When an O atom (bonded to C and Si, and to Si of the surface) of intact adsorbed SiMe3(OEt) on dried amorphous SiO2, with strained, exposed Si and 1.4 free OH per nm² (coverage 0.69 per nm²) is calculated with r²SCAN ΔSCF on r²SCAN+rVV10 geometries (remark: its lab check passed, but had no case like this; one small patch, and a learned potential made the glass; the surface is metastable, as it has a lower form), the binding energy E$_b$ of the oxygen 1s level with respect to the vacuum level of the surface without adsorbates (calibrated to one measured line) is 539.59 eV, the ΔE$_B$(O 1s) relative to the substrate line is 1.42 eV, the O 1s CLS in the initial-state approximation, relative to the substrate peak is 1.79 eV and the final-state (screening) contribution to the O 1s binding energy shift from the substrate line is -0.37 eV.